Computed values

PBEsol gives the (001) surface of Cu3ZnAl2 (space group Imma) (6.3 Å film) (remark: doubtful) an electronic density of states near the Fermi level (within about 0.2 eV) of 0.264 states/eV per atom.
PBEsol predicts that the (001) surface of Pt2NiCu3 (space group I41/amd) (11.0 Å film) has an electronic density of states near the Fermi level (within about 0.2 eV) of 1.069 states/eV per atom.
HSEsol predicts that GdAgSi (space group P-62m, #189) has an electronic density of states near the Fermi level (within about 0.2 eV) of 0.109 states/eV per atom, an electron spin polarization in an energy window around E_F of 7.15 % and a highest spin magnetic moment among all atomic sites of 7.082 μB.
HSE06 gives a (100) slab of MgAg₂Cu (approximately 10 Å in thickness, {110}-oriented in the parent tetragonal frame, gold in place of the outermost silver) an electronic density of states near the Fermi level (within about 0.2 eV) of 0.286 states/eV per atom.
PBEsol predicts that the (10-10) surface of VMoSi (space group P-62m) (5.7 Å film) has an electronic density of states near the Fermi level (within about 0.2 eV) of 0.878 states/eV per atom.
r2SCAN-L gives LaZn3Al (space group I4mm) an electronic density of states near the Fermi level (within about 0.2 eV) of 0.426 states/eV per atom.
PBEsol predicts that a (11-20) slab of Y₂RhZn₆ (space group P-3m1, #164) (11.1 Å thick layer) has an electronic density of states near the Fermi level (within about 0.2 eV) of 0.610 states/eV per atom.
PBEsol gives a (110) slab of Mg₂Zr₂Ti (space group I4/mmm, #139) (4.3 Å thick layer) an electronic density of states near the Fermi level (within about 0.2 eV) of 1.238 states/eV per atom.
PBEsol gives the (10-11) surface of ScPd3Au3 (space group R-3) (11.8 Å film) an electronic density of states near the Fermi level (within about 0.2 eV) of 0.472 states/eV per atom.
HSE06 gives Hf₂PtAu (space group P2₁/m, #11) an electronic density of states near the Fermi level (within about 0.2 eV) of 0.441 states/eV per atom.
PBEsol predicts that a (100) slab of W₅Mo₄ (space group C2/m, #12) (4.7 Å thick layer) has an electronic density of states near the Fermi level (within about 0.2 eV) of 1.297 states/eV per atom.
r2SCAN predicts that the (100) surface of Ta2SnSe4 (space group Imm2) (6.8 Å film) has an electronic density of states near the Fermi level (within about 0.2 eV) of 0.316 states/eV per atom.
LDA (VWN) predicts that a (001) slab of B1 PuSb (15.3 Å thick layer) has an electronic density of states near the Fermi level (within about 0.2 eV) of 5.180 states/eV per atom, an electron spin polarization in an energy window around E_F of 97.51 % and a highest spin magnetic moment among all atomic sites of 4.935 μB.
r2SCAN predicts that the (110) surface of ZrV2Ru3 (space group P4/mmm) (8.4 Å film) has an electronic density of states near the Fermi level (within about 0.2 eV) of 1.042 states/eV per atom.
SOGGA predicts that the (010) surface of Zr2Ti3C5 (space group Immm) (8.9 Å film) has an electronic density of states near the Fermi level (within about 0.2 eV) of 0.174 states/eV per atom.
HSE06+D3(BJ) predicts that a 2D slab of MoReSe₄ (space group Pmmn, #59) (layer number N = 1) has an electronic density of states near the Fermi level (within about 0.2 eV) of 0.376 states/eV per atom.
r2SCAN predicts that a (100) slab of Mg₄Sn₃ (space group Immm, #71) (4.9 Å thick layer) has an electronic density of states near the Fermi level (within about 0.2 eV) of 0.459 states/eV per atom.
r2SCAN predicts that MoCo₃ (space group Pmmn, #59) has an electronic density of states near the Fermi level (within about 0.2 eV) of 0.638 states/eV per atom, an electron spin polarization in an energy window around E_F of -9.80 % and a highest spin magnetic moment among all atomic sites of 1.329 μB.
PBEsol predicts that LaPtAuSi₂ (space group P4/nmm, #129) has an electronic density of states near the Fermi level (within about 0.2 eV) of 0.313 states/eV per atom, a G_VRH of 64.97 GPa, a Hill Young's modulus E_H of 169.3 GPa, a second-order elastic constant C11 of 230.6 GPa, a second-order elastic constant C12 of 80.63 GPa and a second-order elastic constant C13 of 110.3 GPa.
vdW-DF-cx gives a (100) slab of Ti₅Si (space group Cmmm, #65) (5.9 Å thick layer) an electronic density of states near the Fermi level (within about 0.2 eV) of 1.232 states/eV per atom.
r2SCAN+rVV10 predicts that a (10-10) slab of La₃IrNi₂Sn₃ (space group P-62m, #189) (6.4 Å thick layer) has an electronic density of states near the Fermi level (within about 0.2 eV) of 0.654 states/eV per atom.
HSE06 gives a (10-10) slab of Mg₂MnNi₃ (space group P6₃/mmc, #194) (12.7 Å thick layer) an electronic density of states near the Fermi level (within about 0.2 eV) of 0.297 states/eV per atom, an electron spin polarization in an energy window around E_F of -11.28 % and a highest spin magnetic moment among all atomic sites of 3.897 μB.
optPBE-vdW predicts that a (110) slab of Zr₄Zn₃Al (space group P4/mmm, #123) (8.6 Å thick layer) has an electronic density of states near the Fermi level (within about 0.2 eV) of 0.971 states/eV per atom.
HSE06 gives Sc2ZrO (space group Cmmm) an electronic density of states near the Fermi level (within about 0.2 eV) of 0.653 states/eV per atom and an average band velocity magnitude at E_F of 3.822 10⁵ m/s.